hydrogen interstitial near the heterointerface of an amorphous Y₂O₃ film on amorphous SiO₂, d = 5.6 Å into a-Y₂O₃ (interface 2), coordination 1 O + 1 Y for charge +1 and 4 Y for charge -2; HISS (remark: one site in one model; shallow levels aren't counted; its depth differs with its charge); stable charge with the Fermi level at the VBM of amorphous Y2O3: 1 e; stable charge with the Fermi level at the CBM of amorphous Y2O3: -1 e